First-principles data

## W2MoCrN4 (space group P-6m2)
r2SCAN+rVV10 results
average volume per atom: 9.5 Å³/atom

## YPdGa2 (space group Cmcm)
DFT-r2SCAN results
formation energy per atom: -0.87 eV atom⁻¹

## Pu2Ni2In (space group P4/mbm, no. 127), (100) facet, 10.6-Å-thick slab
MACE-MPA-0 (machine-learned potential) results
remark: not the ground state
surface energy γ: 1.17 J m⁻²

## MgZnS2 (space group Pnma, no. 62), (100) facet, 9.4-Å-thick slab
r2SCAN+D3(BJ) results
electron affinity χ: 3.06 eV

## YAg2Al2 (space group P4/nmm, no. 129)
DFT-r2SCAN results
average volume per atom: 19.8 Å³/atom

## Y2SnN (space group R-3m, no. 166), (11-20) facet, 5.2-Å-thick slab
DFT (LDA) results
electron work function: 2.99 eV

## YWN2 (space group Pnma, no. 62), (001) facet, 15.6-Å-thick slab
r2SCAN+D3(BJ)-ATM results
remark: doubtful: it includes the strain energy of another functional's geometry
surface energy γ: 2.63 J m⁻²

## Fe4ZnGaC2 (space group P-6m2, no. 187), point defect Vac(Zn)[0], 32-atom cell, μi = μi(pure element)
MACE-MPA-0 (machine-learned potential) results
E_f: 1.52 eV